Q: What does r2SCAN give for Ca₂GeSe₄ (Cmmm) (with the lattice vectors of Ca₂SnSe₄)?
A: The mean distance to the nearest neighbour is 2.724 Å and the mean distance from the Ge site to its 6 nearest neighbours is 2.657 Å.

Task: estimate the r2SCAN result for AuKCl₄ (P2₁/c) (under uniaxial strain of +2.4% in the [010] direction, other dimensions fixed).
Answer: mean distance to the nearest neighbour 2.450 Å, shortest distance from K to its first shell of neighbours 3.189 Å and longest distance from K to its first shell of neighbours 3.562 Å

Task: estimate the r2SCAN result for PtVTi₂N (P4/mmm) (-1.5% (110) biaxial strain, out-of-plane dimension fixed).
Answer: mean distance to the nearest neighbour 2.134 Å, shortest distance from N to its first shell of neighbours 1.893 Å and longest distance from N to its first shell of neighbours 2.048 Å

Task: estimate the HSE06 result for B₇N₄P₃ (I4̄m2) (under uniaxial strain of +3% in the [100] direction, other dimensions fixed).
Answer: mean distance to the nearest neighbour 1.729 Å, shortest distance from B to its first shell of neighbours 1.647 Å and longest distance from B to its first shell of neighbours 1.872 Å

Q: What does r2SCAN give for Pb₄GeSi₇ (P3m1) (with the lattice vectors of Sn₄GeSi₇)?
A: The mean distance to the nearest neighbour is 2.463 Å and the mean distance from the Pb site to its 4 nearest neighbours is 2.684 Å.

Q: What does r2SCAN+rVV10 give for Mg₂PbCuO₄ (Pmm2) (with the lattice vectors of CdPbMg₂O₄)?
A: The mean distance to the nearest neighbour is 2.062 Å and the mean distance from the Cu site to its 4 nearest neighbours is 2.033 Å.

Task: estimate the PBEsol result for Al₂Bi₃Lu₃N (Fmm2) (with the lattice vectors of Lu₃Sc₃Al₂N).
Answer: mean distance to the nearest neighbour 2.457 Å and mean distance from the Bi site to its first shell of neighbours 2.427 Å

Q: What does r2SCAN give for guanajuatite (Bi₂Se₃) (under uniaxial strain of +1.5% in the [010] direction, other dimensions fixed)?
A: The mean distance to the nearest neighbour is 2.770 Å, the shortest distance from Se to its first shell of neighbours is 2.709 Å and the longest distance from Se to its first shell of neighbours is 3.237 Å.

Q: What does HSE06 give for chalcopyrite ZnGeAs₂ (+3% (100) biaxial strain, out-of-plane dimension fixed)?
A: The mean distance to the nearest neighbour is 2.492 Å, the shortest distance from As to its first shell of neighbours is 2.481 Å and the longest distance from As to its first shell of neighbours is 2.521 Å.

Task: estimate the r2SCAN result for In₂RhV₅ (P4̄m2) (under +3% shear between [100] and [001]).
Answer: mean distance to the nearest neighbour 2.513 Å, shortest distance from Rh to its first shell of neighbours 2.491 Å and longest distance from Rh to its first shell of neighbours 3.085 Å

Task: estimate the r2SCAN result for LiMgPdSn-type GaCoFeMn (+1.5% (001) biaxial strain, out-of-plane dimension fixed).
Answer: mean distance to the nearest neighbour 2.526 Å, shortest distance from Mn to its first shell of neighbours 2.526 Å and longest distance from Mn to its first shell of neighbours 2.526 Å

Task: estimate the PBEsol result for GaAl3P4 (Pmm2) (+1.5% biaxial strain in the (100) plane, other dimensions held).
Answer: mean distance to the nearest neighbour 2.384 Å, shortest distance from Ga to its first shell of neighbours 2.381 Å and longest distance from Ga to its first shell of neighbours 2.391 Å

Task: estimate the r2SCAN result for Bi₃La₆PTe₂ (C2/m) (with the lattice vectors of La₆Bi₃PSe₂).
Answer: mean distance to the nearest neighbour 3.110 Å and mean distance from the Te site to its 6 nearest neighbours 3.212 Å

Q: What does r2SCAN give for MoTi₅ (P3̄m1) (with the lattice vectors of V₅Mo)?
A: The mean distance to the nearest neighbour is 2.574 Å and the mean distance from the Ti site to its first shell of neighbours is 2.751 Å.

Task: estimate the r2SCAN result for Al₄Ga₃InN₂P₆ (Cm) (under +1.2% shear between [100] and [010]).
Answer: mean distance to the nearest neighbour 2.238 Å, shortest distance from Al to its first shell of neighbours 2.313 Å and longest distance from Al to its first shell of neighbours 2.372 Å

Q: What does HSE06 give for KYbO2 (R-3m) (on the lattice of RbYbO2)?
A: The mean distance to the nearest neighbour is 2.421 Å and the mean distance from the K site to its 6 nearest neighbours is 2.875 Å.

Task: estimate the PBEsol result for Pb₂Se₃ (C2/c) (with the lattice vectors of Pb₂Te₃).
Answer: mean distance to the nearest neighbour 2.673 Å and mean distance from the Se site to its 6 nearest neighbours 3.314 Å

Q: What does r2SCAN+D3(BJ) give for W3MoSe4Te4 (Pm) (+3% biaxial strain in the (001) plane, other dimensions held)?
A: The mean distance to the nearest neighbour is 2.642 Å, the shortest distance from W to its first shell of neighbours is 2.515 Å and the longest distance from W to its first shell of neighbours is 2.976 Å.

Task: estimate the HSE06 result for GaAl5As4Sb2 (P3m1) (+1.8% shear strain between [0001] and [1-100]).
Answer: mean distance to the nearest neighbour 2.502 Å, shortest distance from Sb to its first shell of neighbours 2.584 Å and longest distance from Sb to its first shell of neighbours 2.665 Å

Task: estimate the r2SCAN result for Al₃NiTi₂ (R3̄m) (with the lattice vectors of Hf₂NiAl₃).
Answer: mean distance to the nearest neighbour 2.694 Å and mean distance from the Ti site to its 16 nearest neighbours 3.054 Å

Task: estimate the r2SCAN result for Ag6Cu (C2/m) (+1.8% shear strain between [100] and [010]).
Answer: mean distance to the nearest neighbour 2.757 Å, shortest distance from Cu to its first shell of neighbours 2.734 Å and longest distance from Cu to its first shell of neighbours 2.937 Å

Q: What does HSE06 give for Nb₄CdCaO₁₂ (C2/m) (under uniaxial strain of -1.5% in the [010] direction, other dimensions fixed)?
A: The mean distance to the nearest neighbour is 2.005 Å, the shortest distance from Nb to its first shell of neighbours is 1.953 Å and the longest distance from Nb to its first shell of neighbours is 1.981 Å.

Q: What does PBEsol give for Ga₃Hf₂ (Cmcm) (under uniaxial strain of +1.5% in the [010] direction, other dimensions fixed)?
A: The mean distance to the nearest neighbour is 2.632 Å, the shortest distance from Hf to its first shell of neighbours is 2.817 Å and the longest distance from Hf to its first shell of neighbours is 3.130 Å.

Q: What does r2SCAN give for BiIn (P4/nmm) (under uniaxial strain of +2% in the [110] direction, other dimensions fixed)?
A: The mean distance to the nearest neighbour is 3.098 Å, the shortest distance from Bi to its first shell of neighbours is 3.098 Å and the longest distance from Bi to its first shell of neighbours is 3.098 Å.

Q: What does r2SCAN give for Sc2Pd3Ag (P4mm) (+2% biaxial strain in the (001) plane, other dimensions held)?
A: The mean distance to the nearest neighbour is 2.822 Å, the shortest distance from Pd to its first shell of neighbours is 2.764 Å and the longest distance from Pd to its first shell of neighbours is 3.485 Å.

Q: What does PBEsol give for V8CrFe3 (C2/m) (on the lattice of V8CrW3)?
A: The mean distance to the nearest neighbour is 2.514 Å and the mean distance from the Fe site to its 8 nearest neighbours is 2.576 Å.

Task: estimate the r2SCAN result for Bi₂Cu₄AgNi₅ (Cm) (with the lattice vectors of Ni₅AgCu₄Sn₂).
Answer: mean distance to the nearest neighbour 2.506 Å and mean distance from the Bi site to its 14 nearest neighbours 2.750 Å

Task: estimate the r2SCAN+D3(BJ) result for C2N2S2Se (Pnma) (+3.6% biaxial strain in the (001) plane, other dimensions held).
Answer: mean distance to the nearest neighbour 1.463 Å, shortest distance from C to its first shell of neighbours 1.163 Å and longest distance from C to its first shell of neighbours 1.163 Å

Task: estimate the r2SCAN result for Mn₄Sc₂SiGeC₂ (Amm2) (under +2.25% shear between [100] and [001]).
Answer: mean distance to the nearest neighbour 2.052 Å, shortest distance from C to its first shell of neighbours 1.793 Å and longest distance from C to its first shell of neighbours 1.805 Å

Q: What does r2SCAN give for MoRh (Cmmm) (on the lattice of NbRh)?
A: The mean distance to the nearest neighbour is 2.630 Å and the mean distance from the Mo site to its 11 nearest neighbours is 2.778 Å.

Q: What does HSE06 give for CsRbSn2O3 (R-3m) (+1.2% shear strain between [1-100] and [0001])?
A: The mean distance to the nearest neighbour is 2.365 Å, the shortest distance from O to its first shell of neighbours is 2.049 Å and the longest distance from O to its first shell of neighbours is 2.052 Å.

Q: What does PBEsol give for VMg₄O₅ (I4/m) (two-up, one-down spin sequence)?
A: The mean distance to the nearest neighbour is 2.093 Å.